Computed values

* ordered Ba0.5Sr0.5 in Cmmm: DFT-PBEsol formation energy per atom 0.00 eV atom⁻¹
* TiNiPt3 in Cm: r²SCAN+rVV10 formation energy per atom -0.60 eV atom⁻¹
* RuNi3 in I4/mmm: DFT-r2SCAN formation energy per atom 0.14 eV atom⁻¹
* ScHfN2 in P63/mmc: DFT (LDA) (remark: doubtful: it includes the strain energy of another functional's geometry) formation energy per atom -2.22 eV atom⁻¹
* BaTiV2O8 in P-3m1: DFT-PBEsol formation energy per atom -2.80 eV atom⁻¹
* Ge4SSe2Te in C2/m: PET-OMAD-S (machine-learned potential) formation energy per atom -0.19 eV atom⁻¹
* Mg2RuIn2Ga in C2/m: DFT (LDA) (remark: doubtful: it includes the strain energy of another functional's geometry) formation energy per atom -0.10 eV atom⁻¹
* WRu2Ni in I4/mmm: OFR2 formation energy per atom 0.03 eV atom⁻¹
* ordered Cd0.4Zn0.6Te in I-4m2: DFT-r2SCAN formation energy per atom -0.55 eV atom⁻¹
* Be3CdZn3Se7 in R3m: DFT-HSE06 (remark: doubtful: it includes the strain energy of another functional's geometry) formation energy per atom -0.81 eV atom⁻¹
* Cs2HgPbS4 in C2: DFT-PBEsol formation energy per atom -0.64 eV atom⁻¹
* NaBeAs in P63/mmc: DFT-r2SCAN formation energy per atom -0.54 eV atom⁻¹